Computed values

PBEsol+DMFT run on Ba2RhAu (R3m) finished: largest local d moment surviving at long times in the paramagnet = 0.099 μB, largest equal-time local magnetic moment of any d shell = 1.006 μB, quasiparticle mass enhancement 1/Z = 1.107
PBEsol+DMFT run on Zr₂MoAu (No. 123) finished: largest local d moment surviving at long times in the paramagnet = 0.086 μB, largest equal-time local magnetic moment of any d shell = 1.702 μB, quasiparticle mass enhancement 1/Z = 1.036
PBEsol+DMFT run on Co5PdNi2 (R3m), at 15 GPa finished: largest local d moment surviving at long times in the paramagnet = 0.807 μB, largest equal-time local magnetic moment of any d shell = 1.621 μB, quasiparticle mass enhancement 1/Z = 2.037
PBEsol+DMFT run on CdRhTe (No. 216) finished: largest local d moment surviving at long times in the paramagnet = 0.071 μB, largest equal-time local magnetic moment of any d shell = 1.063 μB, quasiparticle mass enhancement 1/Z = 1.105
PBEsol+DMFT run on Hf₅TaVC₃ (No. 156), P = 4.5 GPa finished: largest local d moment surviving at long times in the paramagnet = 1.372 μB, largest equal-time local magnetic moment of any d shell = 2.310 μB, quasiparticle mass enhancement 1/Z = 1.704
PBEsol+DMFT run on VRuCoIn (No. 99) finished: largest local d moment surviving at long times in the paramagnet = 0.682 μB, largest equal-time local magnetic moment of any d shell = 1.804 μB, quasiparticle mass enhancement 1/Z = 1.830
PBEsol+DMFT run on CrIrZn₄ (No. 12) (remark: not the ground state) finished: largest local d moment surviving at long times in the paramagnet = 3.665 μB, largest equal-time local magnetic moment of any d shell = 3.845 μB
PBEsol+DMFT run on NiSb₂Se₆ (No. 12) finished: largest local d moment surviving at long times in the paramagnet = 0.076 μB, largest equal-time local magnetic moment of any d shell = 0.999 μB, quasiparticle mass enhancement 1/Z = 1.061
PBEsol+DMFT run on MnGaGe (P4/nmm), +3.6% biaxial strain in the (001) plane, other dimensions held finished: largest local d moment surviving at long times in the paramagnet = 2.111 μB, largest equal-time local magnetic moment of any d shell = 2.718 μB
PBEsol+DMFT run on Ca3FeRuS8 (R3m) finished: largest local d moment surviving at long times in the paramagnet = 3.348 μB, largest equal-time local magnetic moment of any d shell = 3.558 μB
PBEsol+DMFT run on FeCo₄Ga₅ (No. 123) finished: largest local d moment surviving at long times in the paramagnet = 1.522 μB, largest equal-time local magnetic moment of any d shell = 2.156 μB, quasiparticle mass enhancement 1/Z = 2.604
PBEsol+DMFT run on Hf₂CrIr (No. 123) finished: largest local d moment surviving at long times in the paramagnet = 0.947 μB, largest equal-time local magnetic moment of any d shell = 2.172 μB, quasiparticle mass enhancement 1/Z = 1.638
PBEsol+DMFT run on VHfTaSe₆ (No. 146) finished: largest local d moment surviving at long times in the paramagnet = 1.847 μB, largest equal-time local magnetic moment of any d shell = 2.386 μB, quasiparticle mass enhancement 1/Z = 3.055
PBEsol+DMFT run on SrIrNiBiSb (No. 129) finished: largest local d moment surviving at long times in the paramagnet = 0.052 μB, largest equal-time local magnetic moment of any d shell = 0.907 μB, quasiparticle mass enhancement 1/Z = 1.067
PBEsol+DMFT run on Cr₃As₂O₈ (No. 2) (remark: not the ground state) finished: largest local d moment surviving at long times in the paramagnet = 3.911 μB, largest equal-time local magnetic moment of any d shell = 3.962 μB
PBEsol+DMFT run on Ta₃Mo₅ (No. 155) finished: largest local d moment surviving at long times in the paramagnet = 0.066 μB, largest equal-time local magnetic moment of any d shell = 1.774 μB, quasiparticle mass enhancement 1/Z = 1.074
PBEsol+DMFT run on PtCuF4 (C2/m), on the lattice of PtAgF4 finished: largest local d moment surviving at long times in the paramagnet = 0.983 μB, largest equal-time local magnetic moment of any d shell = 0.998 μB
PBEsol+DMFT run on NiCuO₆ (No. 148) finished: largest local d moment surviving at long times in the paramagnet = 0.062 μB, largest equal-time local magnetic moment of any d shell = 1.264 μB, quasiparticle mass enhancement 1/Z = 1.043
PBEsol+DMFT run on RuSiO₄ (No. 65) finished: largest local d moment surviving at long times in the paramagnet = 0.895 μB, largest equal-time local magnetic moment of any d shell = 1.741 μB, quasiparticle mass enhancement 1/Z = 2.139
PBEsol+DMFT run on Co₂HfSi₂ (No. 139) finished: largest local d moment surviving at long times in the paramagnet = 0.127 μB, largest equal-time local magnetic moment of any d shell = 1.347 μB, quasiparticle mass enhancement 1/Z = 1.240
PBEsol+DMFT run on BaCrS₂ (No. 129), (001)-plane biaxial strain: +3% finished: largest local d moment surviving at long times in the paramagnet = 3.800 μB, largest equal-time local magnetic moment of any d shell = 3.944 μB
PBEsol+DMFT run on TiPtNi₂Ge₂ (No. 99) finished: largest local d moment surviving at long times in the paramagnet = 0.272 μB, largest equal-time local magnetic moment of any d shell = 1.643 μB, quasiparticle mass enhancement 1/Z = 1.293
PBEsol+DMFT run on Rh₅Co (No. 164), (0001)-plane biaxial strain: -0.5% finished: largest local d moment surviving at long times in the paramagnet = 0.923 μB, largest equal-time local magnetic moment of any d shell = 1.733 μB, quasiparticle mass enhancement 1/Z = 1.601
PBEsol+DMFT run on In₂CuO₄ (No. 139) finished: largest local d moment surviving at long times in the paramagnet = 0.487 μB, largest equal-time local magnetic moment of any d shell = 0.864 μB, quasiparticle mass enhancement 1/Z = 4.652